amorphous solid LaSi$_{2}$, generated by melt quenching by PBEsol (remark: a learned potential made the glass) => typical distance from La to the nearest atom of the same element 3.74 Å, characteristic distance from La to its nearest Si neighbour 2.97 Å, typical distance from Si to the nearest atom of the same element 2.37 Å
surface step chd* → cyclo[CH$_{2}$CHCHCHCHCH]* + H* on the Mo(110) surface carrying 10.7 preadsorbed CO per nm², 1.12 nm² cell, chd: 1,3-cyclohexadiene by RPBE//rev-vdW-DF2 => reaction barrier measured from the adsorbed reactant 3.48 eV
pristine (0001) facet of β-phase Si$_{3}$N$_{4}$, Si atom (in C6H17N2Si; bonded to 2 C and 2 N, and to N of the surface) of reacted SiMe2(NMe2)2 (split into C6H17N2Si (on N and Si) and H (on N)), at a coverage of 0.67/nm² by PBEsol ΔSCF on r²SCAN+rVV10 geometries (remark: not checked against measurements; the surface is metastable, as it has a lower form; other products may be lower) => Si 2p3/2 core-electron binding energy shift (ΔCEBE) relative to Si attached to 2 N and 2 C in gaseous (Me2N)2SiMe2 1.61 eV
amorphous Ga-Zn oxide (Ga:Zn = 1:1), O atom (bonded to 2 Ga and 2 Zn; 3.11 Å from the defect) at interstitial H (charge -1; as a hydroxyl; nearest metals Zn at 2.2 Å, Zn at 2.4 Å, Ga at 2.5 Å, Ga at 3.0 Å and Ga at 3.0 Å) by HSE06 on r²SCAN geometries (remark: such values missed their lab check; a learned potential made the glass; metals trap two of the electrons; includes a lasting rearrangement of the glass; the sign means little, as η is near 1) => ¹⁷O quadrupolar coupling constant C_Q -3.05 MHz
intermediate in the aqueous cleavage of the Si-N bond of Si(NH2)3-NH2 (a cluster model of silicon nitride) by acid hydrolysis with H3O⁺, no further explicit waters, etchant at 1 mol/L, associative path; at this point: adduct by B3LYP-D4/C-PCM => d(Si–N) for the bond to the leaving group 1.963 Å, internuclear separation R(Si–O) of the new bond 1.682 Å, angle θ between the newly formed bond and the bond to the leaving group (LG) 87 deg
h-BN (P6$_{3}$/mmc), H-N pair ($\mathrm{H_{i}}$–$\mathrm{N_{B}}$), at the measured lattice, charge 0, Cs symmetry, local vibrational mode: the only one, mainly a stretch of N-H by RPBE => harmonic wavenumber ν̃ 3563 cm⁻¹
CH$_{3}$Br on the Sc/Si-terminated ScSi(010) surface (c < a < b setting) by detailed balance with unit sticking on r²SCAN+rVV10//rev-vdW-DF2 (remark: the same calculation in rev-vdW-DF2 missed its lab check on binding energies) => log10 of the rate constant for desorption in s⁻¹ at 200 °C 7.7, log10 of the rate constant for desorption in s⁻¹ at 300 °C 8.9, log10 of the rate constant for desorption in s⁻¹ at 400 °C 9.7
Br-covered Nb(110) at a coverage of 6.5 Br atoms/nm², starting from the clean surface, reaction Br(g) → Br(surface), cell area 0.92 nm² by rev-vdW-DF2//r²SCAN+rVV10 (remark: r2SCAN+rVV10 missed its lab check) => mean differential reaction energy over the range from zero to this coverage -4.30 eV
a parallel bilayer of CdI2-type ZnBr2 on HfSe2 in AbC AbC stacking, sites lettered from the bottom, anions in capitals, strained to a common lattice by rev-vdW-DF2 (remark: not checked against measurements) => energy of the valence band top measured from the vacuum level above -5.588 eV, conduction-band minimum (CBM) measured from the upper-surface vacuum level -5.083 eV
ligand exchange reaction [Pt(C$_{3}$H$_{4}$N$_{2}$)(H$_{2}$O)$_{3}$]²⁺ + C$_{3}$H$_{4}$N$_{2}$ → [Pt(C$_{3}$H$_{4}$N$_{2}$)$_{2}$(H$_{2}$O)$_{2}$]²⁺ + H$_{2}$O in water, ligand, in any protonation state: pyrazole by DLPNO-CCSD(T)/CBS//B3LYP-D4 plus ωB97M-V/SMD solvation with no outer waters (remark: the same calculation in ωB97M-V/SMD missed its lab check; the method's mean absolute error on like measurements is 9.5 log units) => log10 of the complex formation constant at 25 °C 13.6
SrF$_{2}$ (111), reaction Sr* + 2 F* + 2 Si(CH3)3(OCH3)(g) → Sr vacancy + Sr(OCH3)2(g) + 2 SiF(CH3)3(g) at a top Sr atom (originally bonded to 7 F), cell area 1.29 nm² by RPBE//r²SCAN+rVV10 (remark: r2SCAN+rVV10 missed its lab check on which materials etch) => overall ΔE per removed atom 5.28 eV
amorphous InGaZnO$_{4}$ with 6.9 OH/nm², band of the O-H stretch of hydrogen-bonded OH bonded to Sn (one mode per cell) at the reacting site after the step O-SnMe3* + H2O → O-SnMe2(OH)* + CH4 (earlier: SnMe4 binds at O-H and loses Me as CH4), simulation cell of 1.2 nm² by PBEsol (remark: one small patch, and a learned potential made the glass; another conformer than in r2SCAN+rVV10; the product may have lower forms) => mean length of the bonds involved in the stretch 1.006 Å
MgO (Fm-3m), B on Mg's site next to Ti on Mg's site, in its lowest form at each charge by r2SCAN (remark: not checked against measurements) => relaxation volume in charge state +2 with the Fermi level at the valence band maximum 5.8 Å^3, trace of the relaxation volume tensor for q = +2, E$_{F}$ at the CBM 25.4 Å^3
(001) face of monoclinic HfO$_{2}$, reconstructed while bare and then modified by replacing O with 2 F at 5.7 per nm², recoil ejection of HfF4 from the surface, E$_{kick}$ = 11.91 eV away from the surface along its normal, on HfF$_{4}$ as a whole incl. bridging ligands, single run, 3 Hf-O and 3 F-Hf anchoring bonds, Hf 1.69 Å below the topmost atom, 1.06 nm² cell, 0 K by r²SCAN molecular dynamics (remark: may be off, as the trajectory didn't conserve energy well) => Δz of HfF$_{4}$ at 20.04 fs 0.58 Å, Δz of HfF$_{4}$ at 38.04 fs 1.03 Å, Δz of HfF$_{4}$ at 62.04 fs 1.54 Å, Δz of HfF$_{4}$ at 89.04 fs 2.00 Å, Δz of HfF$_{4}$ at 123.65 fs 2.50 Å, Δz of HfF$_{4}$ at 164.52 fs 3.03 Å
(111)-oriented copper with 13.7 × 10¹⁴ nitrogen atoms/cm² added to its bare surface, recoil ejection of N from the surface, single trajectory, topmost N bonded to 4 Cu atoms of the slab and given 6.271 eV of kinetic energy along the outward normal, 0.66 nm² supercell, T = 0 K by r²SCAN molecular dynamics (remark: may be off, as the trajectory didn't conserve energy well) => attractive force drawing N back to the surface after 93.74 fs 0.01 eV/Å
Al(N(CH3)2)3 adsorbed on Al-terminated RuAl(100) precovered with 1.9 chd per nm², 1.61 nm² cell, chd: 1,3-cyclohexadiene by rev-vdW-DF2 => Bader charge on the adsorbate (net) -0.45 e, ΔWF on adsorption 0.26 eV, top harmonic vibrational frequency of the adsorbed species 3042 cm⁻¹
monoclinic ZrO2 (P21/c), Ca on Zr's site next to Cl on O's site, charge 0, spin 1/2, on the O site with 3 Zr at a mean 2.09 Å, about C1 symmetry, nucleus: Zr with 7 O at 2.06 to 2.24 Å, 2.22 Å from the atom with the most spin by HSE06 (remark: this charge is never the stable one; the isotropic part is numerically unsure by about 3 MHz; the isotropic part lacks core polarization) => A(⁹¹Zr) principal value (smallest in magnitude) 7.10 MHz, zirconium-91 principal hyperfine coupling (intermediate in magnitude) 9.40 MHz, zirconium-91 principal hyperfine coupling (largest in magnitude) 9.59 MHz
extra H atom at an interstitial site near the amorphous HfO$_{2}$/amorphous InGaZn$_{4}$O$_{7}$ interface, within amorphous HfO$_{2}$, 5.8 Å off interface 2, attached to 1 O in charge state q = +1, to 2 Hf in charge state q = -1, electron chemical potential at the VBM of a-InGaZn$_{4}$O$_{7}$, H$_{2}$ molecules as reference by HSE06 (remark: one site in one model; its depth differs with its charge; not checked against measurements) => formation energy (q = -1) 4.53 eV
ordered GeSe$_{0.75}$S$_{0.25}$ (P$\bar{1}$), substitutional I on the S site ($\mathrm{I_{S}}$), ordered alloy by DD-RSH-CAM => minimum I–Ge interatomic distance in charge state +1 2.81 Å, magnitude of the I displacement from its lattice site for defect charge +1 0.07 Å
single Pt atom adsorbed at the B step edge (triangular microfacet) of Zn(0001) by r²SCAN+rVV10 (remark: this method missed its lab check on metal adatoms; probably depends on the cell's size; one such structure, met by chance) => adsorption energy referenced to the free atom, for the incorporated or reconstructed state -6.782 eV
SrHfO$_{3}$ perovskite with 2 In on Hf sites and 1 oxygen vacancy per 8 f.u., lowest-energy configuration found, zero stress, space group Pm, pseudocubic axes with a ≤ b ≤ c by PBEsol on r²SCAN+rVV10 geometries (remark: not checked against measurements) => mean Z*$_{aa}$(In) 2.21 e, average In Born charge Z* parallel to b 3.62 e, avg. In Born effective charge (BEC, cc component) 3.66 e, mean Z*$_{aa}$(O) -2.55 e, average O Born charge Z* parallel to b -2.64 e, avg. O Born effective charge (BEC, cc component) -2.64 e
diamond (Fd-3m structure) in which tellurium substitutes for 0.781% of the carbon atoms (1.4×10²¹ impurities per cubic centimeter), neutral dopants in a periodic supercell, lattice constants fixed at the undoped r2SCAN values, 3m site symmetry, without SOC by TASK on r²SCAN geometries (remark: not checked against measurements; another form is close in energy, and other methods may prefer it; one dopant per cell can't show mixed charge states) => number of free carriers per dopant atom in the host bands 0.00
hexagonal MoSi$_{2}$(10$\bar{1}$1) surface (Si-terminated) containing one Ir-on-Mo point defect at a depth of 1.7 Å by rev-vdW-DF2 (remark: this method missed its lab check on pure metals) => reaction energy ΔE for host + Ir(s) → Ir-substituted host + Mo(s) 0.06 eV, energy of segregation from the corresponding site 4.6 Å deep to this site (negative if favorable) -0.56 eV
non-crystalline Ga-Zn oxide of metal composition Ga:Zn = 5:1, O atom (bonded to 3 Ga; 3.45 Å from the defect) at an O vacancy holding one H (charge +1; as H on metal; the missing O was bonded to 3 Ga; nearest metals Ga at 1.9 Å, Ga at 2.0 Å, Ga at 2.3 Å, Ga at 3.4 Å and Ga at 3.4 Å) by r2SCAN (remark: not checked against measurements; a learned potential made the glass; without the cell's charged background, about 0.2 eV higher per unit of positive charge; with the core hole its sign may differ) => initial-state O 1s core-level shift (CLS) from the mean O binding energy in the defect-free film -0.20 eV, initial-state chemical shift of the O 1s XPS binding energy from the same atom's defect-free value 0.05 eV